Calculated properties

[r2SCAN] amorphous In-Ga-Zn oxide (In:Ga:Zn = 1:1:4), Ga atom (bonded to 4 O at 1.83 to 1.87 Å), defect-free, quenched sample 5 (remark: such values missed their lab check; a learned potential made the glass): C_Q(⁷¹Ga) = 7.9 MHz, EFG asymmetry parameter η = 0.57
[r²SCAN with a full core hole] amorphous In-Ga-Zn oxide (In:Ga:Zn = 1:4:1), O atom (neighbours Ga at 1.84 Å (which has 4 O), Ga at 1.89 Å (5 O), Ga at 2.22 Å (5 O); 3.43 Å from the defect) at an O vacancy (charge 0; the missing O was bonded to 3 Ga; nearest metals Ga at 1.5 Å, Ga at 1.6 Å, Ga at 2.6 Å, Ga at 3.5 Å and Zn at 3.5 Å), 1 eV broadening, energy scale calibrated to ZnO's measured peak (remark: such values missed their lab check; a learned potential made the glass): O K-edge XANES onset energy at σ = 0.25 Mb = 532.11 eV, center of gravity of the O K-edge absorption from 528 to 548 eV = 538.63 eV, oxygen K-edge absorption peak energy (1st of 4 peaks) = 534.1 eV, energy position of oxygen K-edge XANES peak 2 of 4 = 535.8 eV, O K-edge photoabsorption peak location (no. 3 of 4) = 538.6 eV, energy of the 4th of 4 peaks in the oxygen K-edge X-ray absorption spectrum = 546.1 eV
[binary-encounter-Bethe (BEB) theory on G0W0 levels//ωB97X-D3(BJ)] gaseous La(OEt)3, name: triethoxolanthanum (remark: not checked against measurements): total ionization cross section at an incident electron energy of 70 eV = 30.2 Å², total ionization cross section at an incident electron energy of 100 eV = 29.6 Å², total ionization cross section at an incident electron energy of 200 eV = 23.7 Å², total ionization cross section at an incident electron energy of 500 eV = 14.0 Å², total ionization cross section at an incident electron energy of 1000 eV = 8.52 Å²
[HSE06 on r²SCAN geometries] amorphous In-Ga oxide (In:Ga = 2:1), O atom (bonded to 2 In and 1 Ga; 2.70 Å from the defect) at an O vacancy (charge 0; the missing O was bonded to 3 In; nearest metals In at 1.7 Å, In at 2.0 Å, In at 2.2 Å, In at 3.2 Å and In at 3.3 Å) (remark: such values missed their lab check; a learned potential made the glass): electric quadrupole coupling constant C_Q of the O-17 nucleus = 5.81 MHz
[r²SCAN + harmonic transition-state theory] oxygen vacancy near the HfO2/Si(001) interface, 1.0 Å into the amorphous HfO2 from interface 2, the lower (001) face of Si against HfO2, total charge 0, reaction: the O vacancy + H2 → 2 H on its cations (remark: one path at one site in one model; the H2 is bound to the site; may include a change elsewhere in the stack; only H's modes are counted; no tunnelling; not checked against measurements): H/D KIE for the reverse step at 125 °C = 1.9, H/D KIE for the reverse step at 400 °C = 1.6
[r²SCAN on r²SCAN+rVV10 geometries] hydroxylated (001) surface of monoclinic HfO2 with 7.6 bridging OH groups per nm², intact adsorbed BF3, at a coverage of 0.95/nm²: ΔE_vac (adsorbate-covered minus adsorbate-free surface) = 0.60 eV
[r²SCAN+rVV10] monoclinic (P21/c) ZrO2 with Mg on 6.25% of the cation sites and W on 6.25% of the cation sites, stress-free, one quasi-random Zr28Mg2W2O64 cell: average Born effective charge of Mg = 2.39 e, average Born effective charge of Zr = 5.31 e, average Born effective charge of W = 6.90 e, average Born effective charge of O = -2.61 e
[RPBE//rev-vdW-DF2] SiCl2I_ads → SiCl2_ads + I_ads on silicon-terminated Mo5Si3(110) (remark: the saddle is mainly another motion than the bond's breaking; the top lies below the separated reactants or products): E_a from the adsorbed reactant = -0.37 eV